Calculated properties

At the SevenNet-l3i5 (machine-learned potential) level, Pb₂TiO₄ [I4/mmm] (at 6 gigapascals) shows a cell volume per atom of 13.9 Å³/atom.
At the r2SCAN level, V₃Ta₄ [R3̄] shows a cell volume per atom of 16.1 Å³/atom.